Computed values

Task: estimate the SevenNet-0 (machine-learned potential) result for Ca2HfO4 (I4/mmm) (remark: without LO-TO splitting).
Answer: ω<sub>max</sub>(Γ) 647 cm^-1

Q: What does MACE-MPA-0 (machine-learned potential) give for In3P2As (I-4m2) (remark: without LO-TO splitting)?
A: The ω<sub>max</sub>(Γ) is 313 cm^-1.

Task: estimate the MACE-MPA-0+D3(BJ) (machine-learned potential) result for C<sub>3</sub>H<sub>6</sub>NSb (C2/c) (remark: without LO-TO splitting).
Answer: ω<sub>max</sub>(Γ) 3128 cm^-1

Task: estimate the PBEsol result for B<sub>7</sub>N<sub>2</sub>P<sub>2</sub>As<sub>3</sub> (Cm) (remark: without LO-TO splitting).
Answer: ω<sub>max</sub>(Γ) 909 cm^-1